Simulation summary

H at an interstitial site in a-InGaZnO4, mean across sites by HSE06 (relaxed in HSE06) + transition-state theory with r2SCAN prefactors (remark: a learned potential made the glass; not checked against measurements; in r2SCAN it would probably ionise first at some sites) → log10 of the lowest-barrier hop's rate per second (charge -1, H moves among the metals, at 100 °C) 2.5, log10 of the lowest-barrier hop's rate per second (charge -1, H moves among the metals, at 250 °C) 5.6, log10 of the lowest-barrier hop's rate per second (charge -1, H moves among the metals, at 400 °C) 7.3